With r²SCAN+rVV10, we obtain for In-doped antipolar orthorhombic Pbca HfO2 with 6.25% In on the cation sites and 1.56% charge-compensating O vacancies on the O sites (in-plane lattice fixed to the polar phase's (111) plane at +2% biaxial strain, most stable orientation of this phase, one Hf30In2O63 special quasirandom structure) (remark: not checked against measurements) a smallest pseudocubic lattice constant of 5.061 Å, a b_pc (a_pc ≤ b_pc ≤ c_pc) of 5.084 Å and a max(a_pc, b_pc, c_pc) of 5.267 Å.

Calculations on Zn-doped antipolar orthorhombic Pbca ZrO2 with 3.12% Zn on the cation sites and 1.56% charge-compensating O vacancies on the O sites (in-plane lattice fixed to the polar phase's (111) plane at 0% biaxial strain, most stable orientation of this phase, one Zr31ZnO63 special quasirandom structure) with DFT-LDA (remark: not checked against measurements) yield a smallest pseudocubic lattice constant of 4.998 Å, a b_pc (a_pc ≤ b_pc ≤ c_pc) of 5.041 Å and a max(a_pc, b_pc, c_pc) of 5.212 Å.

With DFT (r2SCAN), we obtain for vacancy-compensated Be-doped Pca2₁ ZrO2, Be on 3.12% of cation sites and vacancies on 1.56% of O sites (in-plane lattice fixed to the polar phase's (111) plane at -2% biaxial strain, most stable orientation of this phase, one Zr31BeO63 special quasirandom structure) (remark: not checked against measurements) a smallest pseudocubic lattice constant of 5.045 Å, a b_pc (a_pc ≤ b_pc ≤ c_pc) of 5.051 Å and a max(a_pc, b_pc, c_pc) of 5.242 Å.

With DFT-LDA, we obtain for antipolar orthorhombic (Pbca) Hf0.5Zr0.5O2 with N on 3.12% of the anion sites and F on 3.12% of the anion sites (0 GPa, Hf16Zr16O60N2F2 quasirandom supercell, single configuration) (remark: not checked against measurements) a smallest pseudocubic lattice constant of 4.977 Å, a b_pc (a_pc ≤ b_pc ≤ c_pc) of 5.034 Å and a max(a_pc, b_pc, c_pc) of 5.193 Å.

Calculations on Na-doped antipolar orthorhombic Pbca ZrO2 with 6.25% Na on the cation sites and 4.69% charge-compensating O vacancies on the O sites (0 GPa, Zr30Na2O61 quasirandom supercell, single configuration) with r²SCAN+rVV10 (remark: not checked against measurements) yield a smallest pseudocubic lattice constant of 5.031 Å, a b_pc (a_pc ≤ b_pc ≤ c_pc) of 5.134 Å and a max(a_pc, b_pc, c_pc) of 5.249 Å.

Calculations on vacancy-compensated Er-doped Pca2₁ HfO2, Er on 6.25% of cation sites and vacancies on 1.56% of O sites (in-plane lattice fixed to the polar phase's (111) plane at +2% biaxial strain, most stable orientation of this phase, one Hf30Er2O63 special quasirandom structure) with DFT (r2SCAN) (remark: not checked against measurements) yield a smallest pseudocubic lattice constant of 5.089 Å, a b_pc (a_pc ≤ b_pc ≤ c_pc) of 5.120 Å and a max(a_pc, b_pc, c_pc) of 5.304 Å.

With DFT-LDA, we obtain for tetragonal (P42/nmc) ZrO2 with Nd on 6.25% of the cation sites and compensating vacancies on 1.56% of the O sites (clamped to the polar phase's (111) plane at +2% biaxial strain, in its own lowest orientation, one quasi-random Zr30Nd2O63 cell) (remark: not checked against measurements; the tetragonal cell is distorted, and is tetragonal only on average) a smallest pseudocubic lattice constant of 5.093 Å, a b_pc (a_pc ≤ b_pc ≤ c_pc) of 5.101 Å and a max(a_pc, b_pc, c_pc) of 5.190 Å.

Calculations on 6.25 cat.% La-doped tetragonal (P42/nmc) HfO2 with charge-compensating vacancies on 1.56% of the oxygen sites and the dopants filling consecutive cation planes perpendicular to the c axis of the polar phase (Hf30La2O63 cell at its equilibrium lattice parameters) with hybrid DFT (HSE06) (remark: not checked against measurements; the tetragonal cell is distorted, and is tetragonal only on average) yield a smallest pseudocubic lattice constant of 5.111 Å, a b_pc (a_pc ≤ b_pc ≤ c_pc) of 5.118 Å and a max(a_pc, b_pc, c_pc) of 5.177 Å.

Calculations on Hf0.5Zr0.5O2, o-phase, Pbca, antipolar (in-plane lattice fixed to the polar phase's (011) plane at +1% biaxial strain, most stable orientation of this phase, one Hf16Zr16O64 special quasirandom structure) with r²SCAN+rVV10 (remark: not checked against measurements) yield a smallest pseudocubic lattice constant of 5.014 Å, a b_pc (a_pc ≤ b_pc ≤ c_pc) of 5.076 Å and a max(a_pc, b_pc, c_pc) of 5.303 Å.

Calculations on antipolar o-Hf0.5Zr0.5O2 (Pbca) doped with 6.25 cat.% Y and with H on 3.12% of the anion sites (0 GPa, Hf15Zr15Y2O62H2 quasirandom supercell, single configuration) with DFT-LDA (remark: not checked against measurements) yield a smallest pseudocubic lattice constant of 4.981 Å, a b_pc (a_pc ≤ b_pc ≤ c_pc) of 5.035 Å and a max(a_pc, b_pc, c_pc) of 5.201 Å.

Calculations on 6.25 cat.% Al-doped tetragonal (P42/nmc) ZrO2 with charge-compensating vacancies on 1.56% of the oxygen sites and the dopants filling consecutive cation planes perpendicular to the c axis of the polar phase (Zr30Al2O63 cell at its equilibrium lattice parameters) with hybrid DFT (HSE06) (remark: not checked against measurements) yield a smallest pseudocubic lattice constant of 5.061 Å, a b_pc (a_pc ≤ b_pc ≤ c_pc) of 5.062 Å and a max(a_pc, b_pc, c_pc) of 5.189 Å.

With DFT (PBEsol), we obtain for HfO2 + 12.5 at.% Ce (cation basis), orthorhombic Pbca, antipolar (in-plane lattice fixed to the polar phase's (001) plane at -2% biaxial strain, most stable orientation of this phase, one Hf28Ce4O64 special quasirandom structure) (remark: not checked against measurements) a smallest pseudocubic lattice constant of 4.970 Å, a b_pc (a_pc ≤ b_pc ≤ c_pc) of 5.160 Å and a max(a_pc, b_pc, c_pc) of 5.269 Å.

Calculations on vacancy-compensated Be-doped Pca2₁ HfO2, Be on 3.12% of cation sites and vacancies on 1.56% of O sites (in-plane lattice fixed to the polar phase's (111) plane at -2% biaxial strain, most stable orientation of this phase, one Hf31BeO63 special quasirandom structure) with DFT-LDA (remark: not checked against measurements) yield a smallest pseudocubic lattice constant of 4.946 Å, a b_pc (a_pc ≤ b_pc ≤ c_pc) of 4.952 Å and a max(a_pc, b_pc, c_pc) of 5.142 Å.

Calculations on K-doped m-Hf0.5Zr0.5O2 (P21/c), 6.25 cat% K, with 4.69% compensating O vacancies (0 GPa, Hf15Zr15K2O61 quasirandom supercell, single configuration) with hybrid DFT (HSE06) (remark: not checked against measurements) yield a smallest pseudocubic lattice constant of 5.137 Å, a b_pc (a_pc ≤ b_pc ≤ c_pc) of 5.213 Å and a max(a_pc, b_pc, c_pc) of 5.332 Å.

Calculations on barium and tungsten co-doped Hf0.5Zr0.5O2, monoclinic P21/c polymorph, 6.25% and 6.25% of cation sites respectively (0 GPa, Hf14Zr14Ba2W2O64 quasirandom supercell, single configuration) with r²SCAN+rVV10 (remark: not checked against measurements) yield a smallest pseudocubic lattice constant of 5.160 Å, a b_pc (a_pc ≤ b_pc ≤ c_pc) of 5.201 Å and a max(a_pc, b_pc, c_pc) of 5.428 Å.

Calculations on ZrO2 in the polar orthorhombic (Pca2₁) phase with anion-site N (3.12%) and compensating vacancies on 1.56% of the O sites (epitaxially constrained to the polar phase's +2% biaxially strained (001) plane, in its own most stable orientation, Zr32O61N2 cell) with r²SCAN+rVV10 (remark: not checked against measurements) yield a smallest pseudocubic lattice constant of 5.006 Å, a b_pc (a_pc ≤ b_pc ≤ c_pc) of 5.166 Å and a max(a_pc, b_pc, c_pc) of 5.372 Å.

Calculations on polar orthorhombic (Pca21) HfO2 with Gd on 6.25% of the cation sites and compensating vacancies on 1.56% of the O sites (clamped to the polar phase's (111) plane at -3% biaxial strain, in its own lowest orientation, one quasi-random Hf30Gd2O63 cell) with r²SCAN+rVV10 (remark: not checked against measurements) yield a smallest pseudocubic lattice constant of 5.009 Å, a b_pc (a_pc ≤ b_pc ≤ c_pc) of 5.046 Å and a max(a_pc, b_pc, c_pc) of 5.182 Å.

Calculations on antipolar orthorhombic (Pbca) HfO2 with Sr on 6.25% of the cation sites and compensating vacancies on 3.12% of the O sites (clamped to the polar phase's (111) plane at +2% biaxial strain, in its own lowest orientation, one quasi-random Hf30Sr2O62 cell) with r²SCAN+rVV10 (remark: not checked against measurements) yield a smallest pseudocubic lattice constant of 5.062 Å, a b_pc (a_pc ≤ b_pc ≤ c_pc) of 5.140 Å and a max(a_pc, b_pc, c_pc) of 5.286 Å.

With hybrid DFT (HSE06), we obtain for tetragonal (P42/nmc) ZrO2 with Ge on 6.25% of the cation sites and Sn on 6.25% of the cation sites (stress-free, one quasi-random Zr28Ge2Sn2O64 cell) (remark: not checked against measurements; the tetragonal cell is distorted, and is tetragonal only on average) a smallest pseudocubic lattice constant of 5.068 Å, a b_pc (a_pc ≤ b_pc ≤ c_pc) of 5.075 Å and a max(a_pc, b_pc, c_pc) of 5.270 Å.

Calculations on La-doped antipolar orthorhombic Pbca ZrO2 with 6.25% La on the cation sites and 1.56% charge-compensating O vacancies on the O sites (in-plane lattice fixed to the polar phase's (001) plane at -2% biaxial strain, most stable orientation of this phase, one Zr30La2O63 special quasirandom structure) with DFT (r2SCAN) (remark: not checked against measurements) yield a smallest pseudocubic lattice constant of 4.997 Å, a b_pc (a_pc ≤ b_pc ≤ c_pc) of 5.211 Å and a max(a_pc, b_pc, c_pc) of 5.309 Å.

Calculations on Tb-doped antipolar orthorhombic Pbca HfO2 with 6.25% Tb on the cation sites and 1.56% charge-compensating O vacancies on the O sites (0 GPa, Hf30Tb2O63 quasirandom supercell, single configuration) with DFT-LDA (remark: not checked against measurements) yield a smallest pseudocubic lattice constant of 4.983 Å, a b_pc (a_pc ≤ b_pc ≤ c_pc) of 5.025 Å and a max(a_pc, b_pc, c_pc) of 5.192 Å.

Calculations on non-polar orthorhombic (Pbcn) HfO2 with Al on 3.12% of the cation sites and H on 1.56% of the anion sites (stress-free, one quasi-random Hf31AlO63H cell) with DFT (PBEsol) (remark: not checked against measurements) yield a smallest pseudocubic lattice constant of 4.900 Å, a b_pc (a_pc ≤ b_pc ≤ c_pc) of 5.183 Å and a max(a_pc, b_pc, c_pc) of 5.698 Å.

Calculations on Mg/Nb-codoped HfO2 in the antipolar Pbca phase, 6.25 cation% Mg and 12.5 cation% Nb (0 GPa, Hf26Nb4Mg2O64 quasirandom supercell, single configuration) with DFT-LDA (remark: not checked against measurements) yield a smallest pseudocubic lattice constant of 4.925 Å, a b_pc (a_pc ≤ b_pc ≤ c_pc) of 4.985 Å and a max(a_pc, b_pc, c_pc) of 5.156 Å.

Calculations on Y/Mo-codoped HfO2 in the antipolar Pbca phase, 12.5 cation% Y and 6.25 cation% Mo (0 GPa, Hf26Y4Mo2O64 quasirandom supercell, single configuration) with DFT (PBEsol) (remark: not checked against measurements) yield a smallest pseudocubic lattice constant of 5.026 Å, a b_pc (a_pc ≤ b_pc ≤ c_pc) of 5.075 Å and a max(a_pc, b_pc, c_pc) of 5.241 Å.